Simulation summary

CCSD(T)//ωB97X-D3(BJ) predicts that gaseous PH2(OMe) (name: methoxyphosphine) (remark: not checked against measurements) has a vertical ionization energy of 10.06 eV and an IP_ad of 8.91 eV. DFT-r2SCAN gives an In atom (bonded to 5 O; 3.79 Å from the defect) at interstitial H (charge +1; as a hydroxyl; nearest metals In at 2.5 Å, Ga at 2.7 Å, In at 2.7 Å, In at 2.9 Å and Ga at 2.9 Å) in amorphous In-Ga-Zn oxide (In:Ga:Zn = 2:1:2) (remark: not checked against measurements; a learned potential made the glass; without the cell's charged background, about 0.2 eV higher per unit of positive charge; with the core hole its sign may differ) an initial-state In 1s core-level binding energy shift relative to the In average in the defect-free film of -0.10 eV and an In 1s binding energy shift in the initial-state approximation, relative to the same atom without the defect of 0.01 eV. r2SCAN + T-matrix and Boltzmann transport predicts that P on Al's site in wurtzite AlN [P63mc] (charge +2, no free-carrier scattering, averaged over directions) (remark: this method missed its lab check on dopants that give free carriers; the defect's scattering is probably a little low) has a concentration of defects at which the phonon thermal conductivity at 300 K falls by 10% of 2.9e+19 cm^-3 and a concentration of defects at which the phonon thermal conductivity at 300 K falls by 50% of 5.2e+20 cm^-3. r2SCAN+rVV10 gives perovskite SrTiO$_{3}$:Ba (3 Ba_Sr per 4 f.u.) (lowest arrangement found, (110) film at +2% biaxial strain, space group Pm) (remark: not checked against measurements; for one orientation of the dopants) a maximum displacement of oxygen atoms from their ideal sites of 0.06 Å. RPBE gives F at the Σ5 (310)[001] symmetric tilt grain boundary in fcc Ir (one solute atom per 0.94 nm²) (remark: the same calculation in r2SCAN missed its lab check) an E$_{seg}$,min (from a bulk Ir substitutional site, negative if bound) of -1.65 eV. HSE06 on r2SCAN+rVV10 geometries gives a (110) slab in vacuum with 9 cation layers cleaved from bulk rock-salt MgO (space group Fm-3m) (before adsorption) (remark: not checked against measurements; the k-mesh can miss a band edge) an ionization energy averaged over both surfaces of 5.49 eV, an average electron affinity (EA) of the top and bottom surfaces of 1.96 eV and a theoretical band gap (counting any surface states) of 3.53 eV. ωB97X-D3(BJ) gives gaseous Ni(EtCp)F⁻ (doublet, anion of: (ethylcyclopentadienyl)fluoronickel) a minimum Ni–C distance between central atom and ligand of 2.050 Å, a max. central atom-ligand distance d(Ni-C) of 2.664 Å, a r(Ni-F) of 1.845 Å and a EtCp-Ni-F angle of 156 degrees. RPBE//rev-vdW-DF2 gives CH$_{3}$CH(CH$_{3}$)O adlayer on the Al-terminated Al$_{3}$Ti (110) facet (1.4 nm² of surface per periodic cell) (remark: not checked against measurements) an adlayer energy of formation normalized per adsorbate, 0.7 adsorbates per nm², reference gases CH$_{4}$, H$_{2}$O and H$_{2}$ of 1.75 eV, an adlayer energy of formation normalized per adsorbate, 1.4 adsorbates per nm², reference gases CH$_{4}$, H$_{2}$O and H$_{2}$ of 1.78 eV, an adlayer energy of formation normalized per adsorbate, 2.9 adsorbates per nm², reference gases CH$_{4}$, H$_{2}$O and H$_{2}$ of 1.87 eV, an adlayer energy of formation normalized per adsorbate, 3.6 adsorbates per nm², reference gases CH$_{4}$, H$_{2}$O and H$_{2}$ of 1.92 eV, an adlayer energy of formation normalized per adsorbate, 4.3 adsorbates per nm², reference gases CH$_{4}$, H$_{2}$O and H$_{2}$ of 2.10 eV and an adlayer energy of formation normalized per adsorbate, 5.0 adsorbates per nm², reference gases CH$_{4}$, H$_{2}$O and H$_{2}$ of 2.43 eV.